Relaxed structures from a DFT study of B on Si's site next to Sc on Si's site in SiC (P63mc); 4H polytype

They can include metastable forms, forms that only their symmetry keeps from distorting, and reference structures, such as a clean host or a free molecule. Many lattices were held, and may come from another functional. Learned potentials proposed many of the starting structures, and made any amorphous part.

A supercell with the defect (1 B, 48 C, 1 Sc and 46 Si atoms, charge -1, net moment 1 μB), relaxed in r2SCAN:
96
Lattice="9.2337 5.3311 0 -9.2337 5.3311 0 0 5.3311 10.0772" pbc="T T T"
Si -6.151 5.329 0.004
Si -0.001 5.336 0.004
C -1.537 2.663 1.876
C 1.542 2.669 1.888
C -6.153 5.331 1.898
C -3.077 5.33 1.89
C -0.001 5.328 1.896
C 3.075 5.332 1.888
C -4.615 7.992 1.89
C -1.538 7.989 1.892
C 1.536 7.996 1.887
C 4.615 8.003 1.895
C -0.003 10.665 1.872
C 6.167 5.333 1.968
Si 0.003 1.776 2.511
Si -4.608 4.445 2.537
Si -1.541 4.443 2.528
Si 1.54 4.446 2.527
Si 4.636 4.453 2.509
Si -6.152 7.111 2.523
Si -3.076 7.105 2.53
Si -0.001 7.107 2.526
Si 3.08 7.107 2.517
Si 6.156 7.091 2.519
Si -1.55 9.773 2.525
Si 1.539 9.773 2.516
C -1.539 4.444 4.425
C 1.532 4.445 4.423
C -6.156 7.11 4.416
C -3.074 7.105 4.428
C 0.005 7.106 4.414
C 3.081 7.109 4.41
C 6.161 7.118 4.421
C -4.624 9.773 4.413
C -1.524 9.757 4.43
C 1.543 9.772 4.407
C 4.634 9.785 4.441
C 0.003 12.434 4.405
Si 3.077 5.331 5.038
Si -7.697 8 5.041
Si -4.616 8.005 5.037
Si 1.541 7.996 5.037
Si 4.621 7.999 5.039
Si 7.7 7.996 5.037
Si -3.074 10.659 5.029
Si 0.002 10.656 5.039
Si 3.08 10.664 5.037
Si -3.054 5.345 5.112
Si -0.011 5.341 5.069
Si -1.532 7.98 5.071
C -0.071 5.385 6.949
C -4.62 8.012 6.913
C 1.545 8.001 6.923
C 4.618 7.998 6.915
C -3.072 10.648 6.925
C -6.167 10.669 6.922
C 0.003 10.651 6.923
C 3.08 10.664 6.915
C -1.524 13.315 6.913
C 1.529 13.34 6.929
C -1.528 7.907 6.951
C 6.248 10.714 7.038
Si 1.513 6.225 7.546
B -1.456 6.27 7.533
Si -3.057 8.852 7.545
Si -0.012 8.861 7.545
Si -0.021 14.255 7.547
Si -6.16 8.895 7.556
Si 3.083 8.89 7.553
Si 6.177 8.862 7.553
Si -4.618 11.546 7.556
Si -1.534 11.542 7.555
Si 1.534 11.554 7.559
Si 4.609 11.582 7.557
C -1.217 6.411 9.199
C 1.579 6.236 9.448
C 6.153 8.671 9.387
C -3.086 8.881 9.448
C 0.028 8.91 9.446
C 3.085 8.891 9.45
C 4.44 11.655 9.391
C -0.014 14.218 9.449
C -6.181 8.91 9.454
C -4.632 11.522 9.453
C -1.527 11.517 9.453
C 1.507 11.554 9.454
Sc 6.259 10.712 9.848
Si -1.516 8.049 10.055
Si 1.554 8.006 10.073
Si -9.176 10.664 10.052
Si -3.082 10.657 10.072
Si 3.059 10.679 10.068
Si -4.616 13.299 10.069
Si -1.543 13.29 10.073
Si 1.531 13.328 10.071
Si 4.584 13.343 10.073

A supercell with the defect (1 B, 48 C, 1 Sc and 46 Si atoms, charge -1, net moment 1 μB), relaxed in HSE06:
96
Lattice="9.2337 5.3311 0 -9.2337 5.3311 0 0 5.3311 10.0772" pbc="T T T"
Si -6.151 5.33 0.004
Si -0.001 5.335 0.003
C -1.538 2.662 1.876
C 1.542 2.668 1.889
C -6.153 5.331 1.899
C -3.077 5.33 1.89
C -0.001 5.328 1.896
C 3.075 5.332 1.888
C -4.615 7.992 1.89
C -1.537 7.988 1.892
C 1.536 7.996 1.887
C 4.615 8.004 1.895
C -0.004 10.664 1.873
C 6.168 5.334 1.968
Si 0.003 1.776 2.511
Si -4.607 4.446 2.538
Si -1.541 4.444 2.529
Si 1.54 4.446 2.527
Si 4.635 4.453 2.509
Si -6.152 7.111 2.523
Si -3.076 7.105 2.53
Si -0.001 7.106 2.526
Si 3.08 7.107 2.517
Si 6.156 7.091 2.521
Si -1.55 9.772 2.527
Si 1.539 9.773 2.516
C -1.539 4.444 4.425
C 1.532 4.445 4.424
C -6.156 7.11 4.416
C -3.074 7.104 4.428
C 0.005 7.106 4.414
C 3.081 7.109 4.41
C 6.161 7.118 4.421
C -4.624 9.773 4.413
C -1.524 9.756 4.431
C 1.543 9.772 4.408
C 4.635 9.785 4.442
C 0.003 12.434 4.405
Si 3.077 5.331 5.038
Si -7.697 8 5.041
Si -4.616 8.005 5.036
Si 1.541 7.996 5.037
Si 4.621 7.999 5.039
Si 7.7 7.996 5.037
Si -3.074 10.659 5.028
Si 0.002 10.656 5.039
Si 3.08 10.664 5.037
Si -3.053 5.346 5.113
Si -0.011 5.341 5.069
Si -1.532 7.979 5.071
C -4.62 8.013 6.913
C 1.546 8.001 6.924
C 4.618 7.999 6.916
C -3.072 10.647 6.925
C 0.003 10.65 6.924
C -6.168 10.669 6.923
C 3.081 10.664 6.915
C -1.524 13.315 6.913
C 1.528 13.34 6.93
C -0.076 5.388 6.951
C -1.528 7.901 6.952
C 6.254 10.717 7.041
Si 1.511 6.225 7.546
B -1.461 6.267 7.524
Si -3.056 8.85 7.545
Si -0.012 8.859 7.545
Si -0.022 14.256 7.547
Si -6.16 8.895 7.556
Si 3.084 8.89 7.553
Si 6.177 8.862 7.552
Si -4.617 11.546 7.556
Si -1.534 11.542 7.555
Si 1.534 11.554 7.559
Si 4.61 11.582 7.555
C -1.212 6.413 9.193
C 1.578 6.237 9.448
C 6.154 8.674 9.388
C -3.087 8.881 9.448
C 0.029 8.909 9.446
C 4.441 11.656 9.391
C -0.015 14.217 9.449
C -6.182 8.912 9.454
C 3.085 8.891 9.45
C -4.632 11.522 9.453
C -1.527 11.516 9.453
C 1.507 11.554 9.454
Sc 6.258 10.714 9.846
Si -4.652 8.014 10.072
Si 1.554 8.006 10.073
Si -1.515 8.054 10.056
Si -9.172 10.661 10.053
Si -3.082 10.658 10.071
Si 3.058 10.68 10.068
Si -4.616 13.298 10.068
Si -1.544 13.288 10.073
Si 1.531 13.327 10.07

A supercell with the defect (1 B, 48 C, 1 Sc and 46 Si atoms, charge -1, net moment 1 μB), relaxed in PBEsol:
96
Lattice="9.2337 5.3311 0 -9.2337 5.3311 0 0 5.3311 10.0772" pbc="T T T"
Si -6.152 5.327 0.006
Si -0.001 5.337 0.006
Si -1.539 7.962 -0.001
C -1.537 2.663 1.875
C 1.541 2.669 1.889
C -6.152 5.331 1.901
C -3.077 5.331 1.889
C -0.002 5.329 1.897
C 3.074 5.332 1.889
C -4.616 7.992 1.891
C -1.537 7.989 1.894
C 1.536 7.996 1.888
C 4.616 8.004 1.896
C -0.004 10.666 1.872
C 6.169 5.332 1.952
Si 0.002 1.776 2.511
Si -4.606 4.446 2.539
Si -1.542 4.443 2.527
Si 1.539 4.446 2.529
Si 4.636 4.454 2.505
Si -6.153 7.111 2.524
Si -3.076 7.105 2.53
Si -0.001 7.107 2.528
Si 3.08 7.108 2.517
Si 6.157 7.09 2.514
Si -1.549 9.774 2.522
Si 1.538 9.774 2.515
C -1.54 4.445 4.424
C 1.53 4.446 4.426
C -6.156 7.11 4.416
C -3.075 7.104 4.427
C 0.004 7.106 4.416
C 3.08 7.109 4.41
C 6.161 7.117 4.417
C -4.624 9.774 4.409
C -1.525 9.756 4.429
C 1.543 9.773 4.408
C 4.637 9.786 4.443
C 0.004 12.433 4.405
Si 3.077 5.331 5.038
Si -7.697 8 5.042
Si -4.615 8.006 5.035
Si 1.541 7.996 5.038
Si 4.621 7.999 5.036
Si 7.7 7.996 5.034
Si -3.074 10.66 5.026
Si 0.002 10.656 5.04
Si 3.08 10.664 5.037
Si -3.053 5.345 5.115
Si -0.013 5.341 5.072
Si -1.533 7.979 5.073
C -4.619 8.013 6.912
C 1.545 8.001 6.925
C 4.619 8 6.914
C -3.072 10.647 6.923
C 0.003 10.648 6.924
C -6.169 10.67 6.923
C 3.083 10.665 6.916
C -1.522 13.315 6.912
C 1.529 13.34 6.931
C -0.084 5.39 6.955
C -1.531 7.895 6.956
C 6.262 10.721 7.043
B -1.452 6.269 7.543
Si -3.055 8.852 7.546
Si -0.015 8.857 7.548
Si 6.179 8.864 7.548
Si -0.02 14.257 7.548
Si 1.509 6.224 7.55
Si -6.159 8.895 7.557
Si 3.083 8.89 7.554
Si -4.617 11.547 7.556
Si -1.534 11.542 7.554
Si 1.536 11.554 7.56
Si 4.615 11.583 7.555
C -1.228 6.409 9.194
C 1.582 6.236 9.449
C 6.149 8.664 9.385
C -3.085 8.885 9.448
C 0.027 8.912 9.446
C 4.445 11.653 9.392
C -0.013 14.22 9.449
C -6.179 8.908 9.454
C 3.083 8.891 9.451
C -4.633 11.522 9.452
C -1.527 11.52 9.452
C 1.51 11.554 9.455
Sc 6.264 10.706 9.833
Si 0.047 5.343 10.049
Si -4.645 8.013 10.074
Si -1.518 8.04 10.051
Si 1.55 8.005 10.073
Si -3.081 10.659 10.071
Si 3.06 10.677 10.07
Si -4.624 13.297 10.072
Si 1.532 13.329 10.072

A supercell with the defect (1 B, 48 C, 1 Sc and 46 Si atoms, charge -1, net moment 1 μB), relaxed in RPBE:
96
Lattice="9.2337 5.3311 0 -9.2337 5.3311 0 0 5.3311 10.0772" pbc="T T T"
Si -6.151 5.328 0.006
Si -0.001 5.337 0.005
C -1.538 2.662 1.874
C 1.542 2.669 1.889
C -6.152 5.331 1.9
C -3.077 5.33 1.889
C -0.002 5.329 1.897
C 3.075 5.331 1.889
C -4.616 7.992 1.891
C -1.537 7.989 1.893
C 1.535 7.996 1.887
C 4.616 8.004 1.895
C -0.005 10.665 1.872
C 6.167 5.332 1.963
Si 0.002 1.776 2.511
Si -4.607 4.446 2.539
Si -1.542 4.442 2.527
Si 1.539 4.446 2.528
Si 4.635 4.453 2.508
Si -6.153 7.111 2.524
Si -3.076 7.105 2.53
Si -0.001 7.107 2.528
Si 3.08 7.107 2.517
Si 6.157 7.091 2.518
Si -1.549 9.774 2.525
Si 1.537 9.774 2.515
C -1.54 4.445 4.423
C 1.53 4.445 4.425
C -6.156 7.11 4.416
C -3.075 7.104 4.427
C 0.004 7.106 4.415
C 3.08 7.109 4.41
C 6.161 7.118 4.419
C -4.625 9.773 4.411
C -1.524 9.756 4.431
C 1.543 9.772 4.407
C 4.636 9.786 4.442
C 0.003 12.433 4.405
Si 3.077 5.331 5.038
Si -7.697 7.999 5.041
Si -4.616 8.005 5.035
Si 1.54 7.996 5.037
Si 4.621 8 5.037
Si 7.7 7.996 5.035
Si -3.074 10.66 5.026
Si 0.002 10.656 5.04
Si 3.08 10.664 5.036
Si -3.053 5.345 5.114
Si -0.012 5.341 5.07
Si -1.533 7.979 5.072
C -4.619 8.013 6.912
C 1.545 8.001 6.924
C 4.618 8 6.915
C -3.072 10.648 6.923
C 0.003 10.649 6.924
C -6.169 10.67 6.923
C 3.083 10.664 6.915
C -1.522 13.315 6.912
C 1.529 13.34 6.93
C -0.081 5.389 6.953
C -1.531 7.897 6.955
C 6.26 10.72 7.041
Si 1.51 6.224 7.549
B -1.454 6.269 7.539
Si -3.055 8.852 7.545
Si -0.014 8.858 7.547
Si 6.179 8.864 7.548
Si -0.02 14.256 7.547
Si -6.159 8.895 7.556
Si 3.083 8.89 7.554
Si -4.617 11.547 7.556
Si -1.534 11.542 7.554
Si 1.536 11.554 7.56
Si 4.614 11.582 7.554
C -1.222 6.41 9.193
C 1.583 6.237 9.448
C 6.151 8.666 9.385
C -3.086 8.883 9.447
C 0.028 8.912 9.445
C 4.442 11.654 9.391
C -0.014 14.219 9.449
C -6.18 8.909 9.454
C 3.084 8.891 9.45
C -4.632 11.522 9.452
C -1.527 11.519 9.452
C 1.509 11.554 9.455
Sc 6.263 10.709 9.846
Si -9.183 10.671 10.049
Si -4.647 8.013 10.073
Si -1.516 8.043 10.052
Si 1.552 8.005 10.073
Si -3.081 10.658 10.071
Si 3.058 10.677 10.07
Si -4.621 13.297 10.071
Si -1.54 13.291 10.075
Si 1.531 13.329 10.071
